r2SCAN meta-GGA gives cubic Co1 Cu1 Mn4 S8 in F4̄3m, No. 216 a CIE L* of 64, a colour parameter a* of -2, a yellowness (b*) of -3 and a C*ab of 4.
r2SCAN meta-GGA gives monoclinic Au2 Cu4 Pt3 in C2/m, No. 12 a volume per atom of 14.2 Å³/atom.
r2SCAN meta-GGA predicts that tetragonal In1 Ni2 Ta1 in P4/mmm, No. 123 has a bulk resistivity times mean free path along the axis where the product is largest of 15.0 ×10⁻¹⁶ Ω m².
r2SCAN meta-GGA gives orthorhombic Gd1 P1 S1 in Pnma, No. 62 a theoretical dE_g^dir/d ln V of 1.58 eV, a normalized volume derivative of the magnetic moment, (V/M)(dM/dV) of 0.02 and a bulk modulus of 82.5 GPa.
r²SCAN+rVV10 predicts that Cs4VPo4 in P42/nmc has a magnitude of the V spin magnetic moment with spin-orbit coupling of 1.58 μB.
r2SCAN meta-GGA predicts that Na2Pd3Si in R-3m has a theoretical band-gap energy of 0.00 eV.
r²SCAN+U gives tetragonal Ni1 O6 Rh1 Sr2 in I4/m, No. 87 a bulk modulus B0 of 148 GPa.
r2SCAN meta-GGA gives trigonal F8 Rb3 Tl1 Zn2 in P3̄m1, No. 164 a distance between the nearest zinc and fluorine atoms of 1.85 angstrom, a distance between the nearest rubidium and fluorine atoms of 2.57 angstrom and a distance between the nearest thallium and fluorine atoms of 2.61 angstrom.
r²SCAN+U shifted to the HSE06 gap gives monoclinic Li2 Mn1 Ni1 O8 P2 in P2₁/m, No. 11 a real part of the refractive index for E ∥ b at 589 nm of 1.70, a principal index of refraction at λ = 589 nm with vibration direction 32° from c of 1.71 and a n(589 nm) at 32° from the a axis of 1.71.
r2SCAN meta-GGA gives trigonal Ac3 B2 Li1 O8 in P3̄m1, No. 164 an in-plane (ab) hole effective mass of 2.5 m₀ and an effective hole mass along the crystallographic c axis of 0.98 m₀.
r²SCAN shifted to the HSE06 gap predicts that K2TiSi6O15 in P21 has a RI (long-wavelength limit) of 1.60, an electronic contribution to the dielectric constant of 2.57, an optical constant n at 589 nm of 1.62, a birefringence in the long-wavelength limit of 0.025, a Δn(589 nm) of 0.028 and an Abbe's number of 48. In the lab, K2TiSi6O15 (davanite, P-1) shows a refractive index of 1.623 (at 589 nm, least principal value).
r2SCAN meta-GGA predicts that tetragonal vanadium disilicide (VSi₂) in I4/mmm, No. 139 has a ΔHf of -0.39 eV per atom. In experiments on VSi2 (P6222), the formation enthalpy is -30 kcal/mol (298 K).
r2SCAN meta-GGA predicts that orthorhombic As1 P3 Sc4 in Cmmm, No. 65 has a rigidity modulus of 67.3 GPa, a Young's modulus of elasticity of 165 GPa, a Poisson's ratio ν of 0.22, a mass per unit volume of 3.75 g cm⁻³, a bulk modulus of 99.5 GPa and a universal elastic anisotropy index of 0.31.
HSE06 hybrid DFT predicts that orthorhombic H1 S1 Tl1 in Cmcm, No. 63 has a theoretical band-gap energy of 1.38 eV.
HSE06 hybrid DFT gives triclinic C₃₂H₂₂F₂N₆NiS₄ in P1̄, No. 2 a theoretical Eg^dir of 2.72 eV and a theoretical fundamental gap including spin–orbit effects of 2.68 eV.
r²SCAN+U predicts that tetragonal Cr2 O8 Pa1 Sb1 in I4̄m2, No. 119 has a hole effective density of states (Nv) at 300 K of 4.2e+19 cm^-3, a VB1–VB2 splitting in the spin channel of the VBM of 0.50 eV and an energy offset to the valence-band maximum of the other spin channel of 0.75 eV.